First-principles data

Calculations on initially clean NiSi(010) (Pnma setting, b the shortest axis) after adsorption of 10.6 N/nm² (1.13 nm² cell) with r2SCAN+rVV10 (remark: a rebuilt layer, which a real surface needn't reach; the starting surface has a lower form) yield an initial mean Bader charge of surface Ni later bonded to 1 added N of -0.44 e, a post-modification mean Bader charge of surface Ni bound to 1 added N of -0.31 e, an average initial length of the Ni–Si back bonds left unbroken by the modification, for surface Ni atoms that bond to 1 added N of 2.342 Å and an avg. Ni-Si back bond length, modified surface, intact bonds, surface Ni with 1 added N of 2.348 Å.
With r2SCAN+rVV10, we obtain for a rearranged form of hydroxylated tetragonal SrTiO3(001), SrO-ended, with OH that bridge two Sr and lattice OH, after replacing 6.6 OH per nm² by Br (1.21 nm² cell) (remark: a rebuilt layer, which a real surface needn't reach) an initial mean Bader charge of surface Ti later bonded to 1 added Br of 2.33 e, a post-modification mean Bader charge of surface Ti bound to 1 added Br of 2.27 e, an average initial length of the Ti–O back bonds left unbroken by the modification, for surface Ti atoms that bond to 1 added Br of 1.930 Å and an avg. Ti-O back bond length, modified surface, intact bonds, surface Ti with 1 added Br of 1.931 Å.
Calculations on Si(111)-(2×2) with adatoms and rest atoms and 0.7 HF nm⁻² adsorbed on the initially clean surface (1.53 nm² cell) with r2SCAN+rVV10 (remark: a rebuilt layer, which a real surface needn't reach) yield an initial mean Bader charge of surface Si later bonded to 1 added F of -0.13 e, a post-modification mean Bader charge of surface Si bound to 1 added F of 0.83 e, an initial mean bond distance to back-bonded Si neighbors, intact bonds, for surface Si that takes up 1 added F of 2.398 Å and an average length of the unbroken Si–Si back bonds after surface modification, for surface Si atoms with 1 added F attached of 2.374 Å.
Calculations on diamond(111), with one H on each top C atom, after replacing 4.6 H per nm² by F (0.88 nm² cell) with r2SCAN+rVV10 yield an initial mean Bader charge of surface C later bonded to 1 added F of 0.02 e, a post-modification mean Bader charge of surface C bound to 1 added F of 0.49 e, an initial mean bond distance to back-bonded C neighbors, intact bonds, for surface C that takes up 1 added F of 1.532 Å and an average length of the unbroken C–C back bonds after surface modification, for surface C atoms with 1 added F attached of 1.530 Å.
With r2SCAN+rVV10, we obtain for OH/H-terminated GaN(10$\bar{1}$0) (OH on every top Ga, H on every top N) with 2.0 OH nm⁻² exchanged for Cl (0.99 nm² cell) an initial mean Bader charge of surface Ga later bonded to 1 added Cl of 1.75 e, a post-modification mean Bader charge of surface Ga bound to 1 added Cl of 1.67 e, an average initial length of the Ga–N back bonds left unbroken by the modification, for surface Ga atoms that bond to 1 added Cl of 1.946 Å and an avg. Ga-N back bond length, modified surface, intact bonds, surface Ga with 1 added Cl of 1.941 Å.
Calculations on rearranged fluorinated h-La$_{2}$O$_{3}$(0001) (with F) plus 0.8 nm⁻² of adsorbed HF (1.20 nm² cell) with r2SCAN+rVV10 (remark: a rebuilt layer, which a real surface needn't reach) yield a mean Bader charge of lifted surface O bonded to 1 H from the added atoms, before modification of -1.37 e, an average Bader atomic charge after the modification, for lifted surface O bonded to 1 of the added H of -1.32 e, an average length of the intact O–La back bonds before surface modification (lifted surface O bonded to 1 added H) of 2.379 Å and an avg. O–La backbond length, post-modification (intact bonds only, raised surface O with 1 added H attached) of 2.614 Å.
With r2SCAN+rVV10, we obtain for 22.4 O/nm² adsorbed on the initially bare 4H-SiC (11$\bar{2}$0) surface (1.07 nm² cell) (remark: a lower structure may exist; a rebuilt layer, which a real surface needn't reach) an initial mean Bader charge of surface C later bonded to 2 added O of -2.77 e and a post-modification mean Bader charge of surface C bound to 2 added O of 1.60 e.
Calculations on fluorinated alpha-Al$_{2}$O$_{3}$(0001) with 15.3 bridging F/nm², following adsorption of 2.9 HF/nm² (1.37 nm² cell) with r2SCAN+rVV10 (remark: a rebuilt layer, which a real surface needn't reach) yield an initial mean Bader charge of surface O later bonded to 1 added H of -1.72 e, a post-modification mean Bader charge of surface O bound to 1 added H of -1.53 e, an average initial length of the O–Al back bonds left unbroken by the modification, for surface O atoms that bond to 1 added H of 1.914 Å and an avg. O-Al back bond length, modified surface, intact bonds, surface O with 1 added H of 1.953 Å.
With r2SCAN+rVV10, we obtain for Al(100) + 18.9 N/nm² (adsorbed on the bare surface) (1.27 nm² cell) (remark: a rebuilt layer, which a real surface needn't reach) an initial mean Bader charge of surface Al later bonded to 3 added N of 0.00 e, a post-modification mean Bader charge of surface Al bound to 3 added N of 2.15 e, an initial mean bond distance to back-bonded Al neighbors, intact bonds, for surface Al that takes up 3 added N of 2.848 Å and an average length of the unbroken Al–Al back bonds after surface modification, for surface Al atoms with 3 added N attached of 2.860 Å.
With r2SCAN+rVV10, we obtain for Mo(100) + 1.3 H/nm² (adsorbed on the bare surface) (0.79 nm² cell) (remark: r2SCAN+rVV10's magnetism here may be an artefact) an initial mean Bader charge of surface Mo later bonded to 1 added H of -0.10 e, a post-modification mean Bader charge of surface Mo bound to 1 added H of 0.16 e, an initial mean bond distance to back-bonded Mo neighbors, intact bonds, for surface Mo that takes up 1 added H of 2.713 Å and an average length of the unbroken Mo–Mo back bonds after surface modification, for surface Mo atoms with 1 added H attached of 2.816 Å.
Calculations on the (10$\bar{1}$0) face of β-Si$_{3}$N$_{4}$ (4.5 NH$_{2}$ + 4.5 NH per nm²) after adsorption of 3.0 HF per nm² (1.32 nm² cell) with r2SCAN+rVV10 yield an initial mean Bader charge of surface N later bonded to 1 added H of -1.57 e and a post-modification mean Bader charge of surface N bound to 1 added H of -1.12 e.
Calculations on Rh(100) + 20.9 Cl/nm² (adsorbed on the bare surface) (1.15 nm² cell) with r2SCAN+rVV10 (remark: a rebuilt layer, which a real surface needn't reach; its electronic state is in doubt; r2SCAN+rVV10's magnetism here may be an artefact) yield an initial mean Bader charge of surface Rh later bonded to 2 added Cl of -0.04 e, a post-modification mean Bader charge of surface Rh bound to 2 added Cl of 0.24 e, an initial mean bond distance to back-bonded Rh neighbors, intact bonds, for surface Rh that takes up 2 added Cl of 2.641 Å and an average length of the unbroken Rh–Rh back bonds after surface modification, for surface Rh atoms with 2 added Cl attached of 2.630 Å.
With r2SCAN+rVV10, we obtain for the surface obtained by adsorbing 3.1 HBr per nm² on the bare (111) face of bixbyite-structured Y$_{2}$O$_{3}$ (1.94 nm² cell) (remark: a rebuilt layer, which a real surface needn't reach) an initial mean Bader charge of surface Y later bonded to 1 added Br of 2.19 e, a post-modification mean Bader charge of surface Y bound to 1 added Br of 2.21 e, an average initial length of the Y–O back bonds left unbroken by the modification, for surface Y atoms that bond to 1 added Br of 2.260 Å and an avg. Y-O back bond length, modified surface, intact bonds, surface Y with 1 added Br of 2.304 Å.
Calculations on initially bare bixbyite In2O3(111), after adsorbing 6.8 HCl per nm² (1.78 nm² cell) with r2SCAN+rVV10 (remark: a rebuilt layer, which a real surface needn't reach) yield a mean Bader charge of lifted surface In bonded to 3 Cl from the added atoms, before modification of 1.91 e, an average Bader atomic charge after the modification, for lifted surface In bonded to 3 of the added Cl of 1.73 e, an average length of the intact In–O back bonds before surface modification (lifted surface In bonded to 3 added Cl) of 2.146 Å and an avg. In–O backbond length, post-modification (intact bonds only, raised surface In with 3 added Cl attached) of 2.107 Å.
With r2SCAN+rVV10, we obtain for α-quartz SiO2(10-10) with 7.6 vicinal silanols per nm², after adsorbing 4.6 HF per nm² (1.31 nm² cell) a mean Bader charge of lifted surface O bonded to 1 H from the added atoms, before modification of -1.47 e and an average Bader atomic charge after the modification, for lifted surface O bonded to 1 of the added H of -1.21 e.
Calculations on mixed Cl/F-terminated Ge(100)-(2×1), made from the one-Cl-per-dimer-atom surface by replacing 4.7 Cl per nm² with F (1.28 nm² cell) with r2SCAN+rVV10 yield an initial mean Bader charge of surface Ge later bonded to 1 added F of 0.52 e, a post-modification mean Bader charge of surface Ge bound to 1 added F of 0.72 e, an initial mean bond distance to back-bonded Ge neighbors, intact bonds, for surface Ge that takes up 1 added F of 2.473 Å and an average length of the unbroken Ge–Ge back bonds after surface modification, for surface Ge atoms with 1 added F attached of 2.471 Å.
Calculations on Ag(111) + 10.4 Br/nm² (adsorbed on the bare surface) (0.86 nm² cell) with r2SCAN+rVV10 (remark: a rebuilt layer, which a real surface needn't reach) yield a mean Bader charge of lifted surface Ag bonded to 4 Br from the added atoms, before modification of -0.02 e, an average Bader atomic charge after the modification, for lifted surface Ag bonded to 4 of the added Br of 0.48 e, an avg. d(Ag–Ag) of intact backbonds before modification (lifted surface Ag bound to 4 added Br) of 2.883 Å and a final (post-modification) average length of the surviving Ag–Ag back bonds of a lifted surface Ag that has gained 4 Br from the added atoms of 3.231 Å.
With r2SCAN+rVV10, we obtain for initially bare anatase TiO2(001), after adsorbing 5.5 HBr per nm² (1.28 nm² cell) (remark: a rebuilt layer, which a real surface needn't reach; the starting surface has a lower form) a mean Bader charge of lifted surface O bonded to 2 H from the added atoms, before modification of -1.10 e, an average Bader atomic charge after the modification, for lifted surface O bonded to 2 of the added H of -1.23 e, an average length of the intact O–Ti back bonds before surface modification (lifted surface O bonded to 2 added H) of 1.969 Å and an avg. O–Ti backbond length, post-modification (intact bonds only, raised surface O with 2 added H attached) of 2.078 Å.